DFT results

Calculations on Zn₂(NH₂)Br₃ (Pc) with r²SCAN+rVV10, for one domain at 0 K yield an abs(d_33) of 8.1 pC/N. With a symmetry test for piezoelectricity, we obtain for Rb₄Ta₃SbO₁₂ (R3̄m) an abs(d_33) of 0.0 pC/N, a maximum thickness-extensional electromechanical coupling k_t² of 0.0 %, a highest longitudinal piezoelectric charge constant of 0.0 pC/N, an e_33,max of 0.00 C m⁻², a largest transverse piezoelectric stress coefficient e31,f of a film clamped in plane of 0.00 C m⁻² and a highest longitudinal piezoelectric g constant of 0 mV m/N. With r²SCAN, for one domain at 0 K, we obtain for barium titanium oxide (Ba₄Ti₃O₁₀) (Fmm2) an abs(d_33) of 23.2 pC/N. Calculations on Rb₃TeO₃F₃ (R3) with r²SCAN, for one domain at 0 K yield an abs(d_33) of 15.2 pC/N. Calculations on lithium calcium titanium oxide (Li₂CaTiO₄) (I4̄2m) with r²SCAN, for one domain at 0 K yield an abs(d_33) of 0.0 pC/N. With LDA, for one domain at 0 K, we obtain for Sr₂O(CO₃) (Amm2) an abs(d_33) of 4.8 pC/N. Calculations on SrZnGeS₄ (I4̄) with PBEsol, for one domain at 0 K yield an abs(d_33) of 0.0 pC/N. With LDA, for one domain at 0 K, we obtain for LiAlI₄ (lithium aluminum iodide) (I4̄) an abs(d_33) of 0.0 pC/N.